DFT results

neodymium-doped ZrO2 in the polar Pca2_1 phase, Nd on 6.25% of cation sites with compensating V_O on 1.56% of O sites, Zr30Nd2O63 SQS (one configuration), (111) film, in-plane strain -2% biaxial, single domain, long axis labelled 1, polarization axis labelled 3 with its sense taken from the fluorite parent | r²SCAN+rVV10 | clamped-ion C33 439 GPa